Compound & Space group & Functional & Result \\
\hline
orthorhombic RbTl2AuO2 & Pnnm & r2SCAN+rVV10 & hole eff. mass (a direction) 2.2 m₀; hole effective mass along the b axis 2.3 m₀; effective hole mass along the crystallographic c axis 2.3 m₀ \\
orthorhombic NaCuThTe3 & Cmcm & r2SCAN+rVV10 & hole eff. mass (a direction) 0.34 m₀; effective hole mass along the crystallographic c axis 1.5 m₀; hole effective mass along the b axis 14 m₀ \\